Computed values

Cs2RbSbO3 (space group P213) by r2SCAN -> average volume per atom 26 Å3/atom
CsCuTe (cesium copper telluride) (space group P63/mmc) by r2SCAN+rVV10 -> average volume per atom 33 Å3/atom